| Crystal | Space group | Case | Theory | Density of states N(E) averaged over approximately E_F ± 0.4 eV [states/eV per atom] |
|---|---|---|---|---|
| ZrTa2Nb3N6 | #8 | - | vdW-DF-cx | 0.274 |
| ZrTaNb4N6 | #12 | at p = 2.5 GPa | r²SCAN | 0.292 |